PBEsol ΔSCF on r2SCAN geometries predicts that substitutional Sn on the Ga site in zinc-blende GaAs (space group F-43m) (charge +1, atom: As with 3 Ga at 2.47 Å and 1 Sn at 2.60 Å, 2.6 Å from the defect) (remark: such values missed their lab check; one k-point can split like atoms by about 0.3 eV) has an As 3d binding energy shift with respect to the pristine bulk of 0.43 eV.